Simulation summary

HSE predicts that interstitial F in CaF2 (Fm-3m) (net spin 1 μB at charge 0 and 0 μB at charge -1) (remark: from an extrapolated curve; such barriers missed their lab check, and real ones can be far lower) has a classical capture barrier from the configuration-coordinate curves (hole capture at charge -1) of 0.00 eV and a Marcus capture barrier (hole capture at charge -1) of 0.02 eV.